First-principles data

Q: What does r2SCAN+rVV10 give for the (001) surface of LiSrAs (space group Pnma)?
A: The surface formation energy is 0.86 J/m².

Task: estimate the HSE result for Cu2GeTeS2 (space group Imm2) (temperature: 300).
Answer: lattice thermal conductivity along the most conductive direction at 300 K from the Boltzmann transport equation with HSE06 5.58 W/m·K, isotopically pure mean κ<sub>L</sub> at 300 K (HSE06, BTE) 4.33 W/m·K, proportion of heat-carrying phonon scattering due to 4-phonon interactions at 300 K (Peierls-Boltzmann equation, HSE06 hybrid functional) 15.4 %, Λ<sub>50</sub> at 300 K (phonon BTE, HSE06) 95.4 nm, BTE-calculated a-axis lattice thermal conductivity κ<sub>L</sub> at T = 300 K at the HSE06 level 5.58 W/m·K and lattice thermal conductivity along the b axis at 300 K from the Boltzmann transport equation with HSE06 3.83 W/m·K